Y6IrBi2 (space group P-62m, no. 189); r2SCAN+rVV10; maximum ρλ over the transport axes: 66.5 ×10⁻¹⁶ Ω m²; spin polarization of the current: 51 %
La2PdPt4Ge3 (space group P-4m2, no. 115); r2SCAN; maximum ρλ over the transport axes: 37.4 ×10⁻¹⁶ Ω m²
ScHf2Ag (space group Pmma); r2SCAN; maximum ρλ over the transport axes: 25.2 ×10⁻¹⁶ Ω m²
ZrPd5Au6 (space group Cmmm, no. 65); r2SCAN; maximum ρλ over the transport axes: 22.6 ×10⁻¹⁶ Ω m²
TaNb3Ir4 (space group Pmma); r2SCAN; maximum ρλ over the transport axes: 10.6 ×10⁻¹⁶ Ω m²
Mg3Au2Ga2 (space group Cmmm); r2SCAN; maximum ρλ over the transport axes: 10.9 ×10⁻¹⁶ Ω m²
Sc3AuZn (space group Cmcm, no. 63); r2SCAN; maximum ρλ over the transport axes: 74.3 ×10⁻¹⁶ Ω m²
Ti5TaCo4 (space group P4/mmm, no. 123); r2SCAN; maximum ρλ over the transport axes: 22.8 ×10⁻¹⁶ Ω m²; spin polarization of the current: 26 %
Sc3ZrRu2 (space group P4/mmm, no. 123); r2SCAN; maximum ρλ over the transport axes: 19.4 ×10⁻¹⁶ Ω m²
Y4IrCu3 (space group Pmm2, no. 25); r2SCAN; maximum ρλ over the transport axes: 49.2 ×10⁻¹⁶ Ω m²
Y3CoAl (space group C2/m); r2SCAN; maximum ρλ over the transport axes: 62.5 ×10⁻¹⁶ Ω m²
Y3Mg3Ag2Zn (space group P-62m, no. 189); r2SCAN; maximum ρλ over the transport axes: 30.2 ×10⁻¹⁶ Ω m²